Simulation summary

Calculations on a silicon–tungsten defect pair (Si_Hf–W_Hf) in monoclinic HfO2 (total magnetic moment 0 μB for q = +2 and 1 μB for q = +1) with r2SCAN (remark: from an extrapolated curve; such barriers missed their lab check, and real ones can be far lower) yield an electron capture barrier Eb (classical, CCD, initial charge state q = +2) of 0.45 eV.
Calculations on a silicon–oxygen defect pair (Si_C–O_i) in 4H-SiC (at the h site of C, total magnetic moment 0 μ_B for q = +2 and 1 μ_B for q = +1, metastable configuration for q = +1) with HISS (remark: one charge is never the lowest (negative U); the carrier changes its orbital on the way; such barriers missed their lab check, and real ones can be far lower) yield a classical h⁺ capture barrier (CCD curve crossing, q_initial = +1) of 0.16 eV and a Marcus-theory energy barrier to hole capture, initial charge +1 of 0.12 eV.
With r2SCAN, we obtain for vanadium (V, which isn't a vacancy) on Ga's site in β-Ga2O3 in C2/m (on the Ga site with 6 O neighbours at a mean 2.00 Å, net spin 0 μB at charge +2 and 1 μB at charge +1, in a metastable form at charge +2) (remark: the host also self-traps holes; such barriers missed their lab check, and real ones can be far lower) a classical h⁺ capture barrier (CCD curve crossing, q_initial = +1) of 0.01 eV and a Marcus-theory energy barrier to hole capture, initial charge +1 of 0.02 eV.
Calculations on a manganese–hydrogen defect pair (Mn_Ga–H_i) in wurtzite GaN (total magnetic moment 4 μB for q = +1 and 5 μB for q = 0) with HISS (remark: from an extrapolated curve; such barriers missed their lab check, and real ones can be far lower) yield a classical h⁺ capture barrier (CCD curve crossing, q_initial = 0) of 0.07 eV.